Calculated properties

| Formula | Space group | Case | Method | Remark | Surface energy per unit area [J/m2] | expt. |
|---|---|---|---|---|---|---|
| (100)-oriented MnP-type palladium monosilicide surface | Pnma | 11.1-Å-thick slab | SevenNet-0 (machine-learned potential) | - | 1.05 | - |
| (100)-oriented dicobalt carbide surface | Pnnm | 6.5-Å-thick slab | WC | doubtful: it includes the strain energy of another functional's geometry | 2.80 | - |
| Ag2F | P-3m1 | (10-10) surface, 5.0 Å film | SevenNet-l3i5 (machine-learned potential) | - | 0.47 | - |
| RuNiAl6 | P-6m2 | (11-20) surface, 10.4 Å film | DFT-r2SCAN | doubtful: it includes the strain energy of another functional's geometry | 1.28 | - |
| (100)-oriented Ta₄WC₅ surface | I4/m | 10.6-Å-thick slab | PET-OMAD-S (machine-learned potential) | - | 2.18 | - |
| (010)-oriented baddeleyite-type hafnium(IV) oxide surface | - | 5.2-Å-thick slab | DFT-r2SCAN | - | 2.84 | - |
| (010)-oriented wurtzite-derived magnesium germanium nitride surface | - | 9.9-Å-thick slab | PET-OMAD-S (machine-learned potential) | - | 1.77 | - |
| (101̄0)-oriented wurtzite aluminum monophosphide surface | - | 13.4-Å-thick slab | PET-OMat-S (machine-learned potential) | - | 0.79 | - |
| (112̄0)-oriented InAlN₂ surface | P3m1 | 5.0-Å-thick slab | DFT-PBEsol | - | 1.67 | - |
| (010)-oriented Rh₂Sn surface | Pnma | 4.2-Å-thick slab | SevenNet-l3i5 (machine-learned potential) | - | 1.29 | - |
| (112̄0)-oriented AlZr surface | P6̄m2 | 9.2-Å-thick slab | vdW-DF | doubtful: it includes the strain energy of another functional's geometry | 1.23 | - |
| beta-Sn | I41/amd | (100) surface, 8.9 Å film | DFT-PBE | - | 0.42 | Sn (I41/amd): mean surface energy 0.69 J/m² |
| (010)-oriented zinc tungsten oxide surface | P2/c | 5.8-Å-thick slab | DFT-PBE | - | 0.24 | - |
| rock-salt MgS | Fm-3m | (001) surface, 12.9 Å film | BLYP | - | 0.32 | - |
| (010)-oriented TaNb surface | Cmmm | 13.9-Å-thick slab | DFT-PBE | doubtful: it includes the strain energy of another functional's geometry | 2.20 | - |
| TaW | Cmme | (010) surface, 4.6 Å film | DFT-r2SCAN | - | 3.00 | - |
| NiCu | C2/m | (110) surface, 9.5 Å film | WC | doubtful: it includes the strain energy of another functional's geometry | 2.76 | - |
| PdNi2 | P-3m1 | (10-10) surface, 11.4 Å film | MEAM (force field) | - | 1.55 | - |
| ZrN | P63/mmc | (10-10) surface, 8.2 Å film | DFT-PBEsol | - | 2.37 | - |
| (110)-oriented HfVB₂ surface | Pmn2₁ | 8.2-Å-thick slab | DFT-PBEsol | - | 3.45 | - |
| (0001)-oriented Ni3Sn-type MoRh₃ surface | - | 4.4-Å-thick slab | PET-OMAD-S (machine-learned potential) | - | 2.21 | - |
| (010)-oriented SnGeO₄ surface | Cmmm | 13.1-Å-thick slab | DFT-PBE | doubtful: it includes the strain energy of another functional's geometry | 0.88 | - |
| AgCuNiSn | Pmn21 | (100) surface, 8.9 Å film | DFT-PBE | - | 0.82 | - |
| (010)-oriented NiVTe₄ surface | P2₁/m | 5.4-Å-thick slab | PET-OMat-S (machine-learned potential) | - | 0.37 | - |
| CoNiGeSi | P21/m | (010) surface, 8.1 Å film | DFT-PBE | - | 1.77 | - |
| (101̄0)-oriented wurtzite cadmium(II) selenide surface | P6₃mc | 11.4-Å-thick slab | DFT-PBEsol | doubtful: it includes the strain energy of another functional's geometry | 0.30 | - |
| (101̄0)-oriented TiMoN₂ surface | P3̄m1 | 4.9-Å-thick slab | PET-MAD-S 1.6 (machine-learned potential) | - | 1.95 | - |
| anti-CdI2-type Ti2O | P-3m1 | (10-10) surface, 7.7 Å film | SevenNet-l3i5 (machine-learned potential) | - | 1.54 | - |
| (112̄0)-oriented HgMgTe₂ surface | R3m | 9.2-Å-thick slab | DFT-PBEsol | - | 0.26 | - |
| (010)-oriented Al₂B₂N₃P surface | Cm | 5.4-Å-thick slab | DFT-PBE | - | 1.11 | - |
| Hf3ZrCN | Amm2 | (010) surface, 11.3 Å film | DFT-PBEsol | - | 2.30 | - |
| (001)-oriented PtPb₄ surface | Ccce | 6.7-Å-thick slab | optB88-vdW | - | 0.54 | - |